Simulation summary

LDA run on monoclinic GeSi2O6 in C2, No. 5 (remark: doubtful) finished: harmonic mean of the directional hole effective masses = 3.234 m_0
r²SCAN run on Bi2RuTiO6 in R3 finished: harmonic mean of the directional hole effective masses = 1.648 m_0